## Ta3Ni2 in I4/mmm
DFT-PBEsol results
bulk modulus: 222 GPa

## KGaPH in P3m1, #156
PET-MAD-S 1.6 (machine-learned potential) results
bulk modulus: 41 GPa

## B5P2AsBi2 in C2
PET-OMat-S (machine-learned potential) results
bulk modulus: 115 GPa

## ZrPtAg in I4mm, #107
HISS results
bulk modulus: 157 GPa

## L12 Cu$_3$Pt
DFT-PBEsol results
bulk modulus: 203 GPa

## AuCuCoSn in P3m1, #156
DFT-PBEsol results
bulk modulus: 119 GPa

## HfIr$_2$Cu in I4/mmm, #139
PET-OMat-S (machine-learned potential) results
bulk modulus: 210 GPa

## Cu$_5$Ge in R32, #155
SevenNet-0 (machine-learned potential) results
bulk modulus: 126 GPa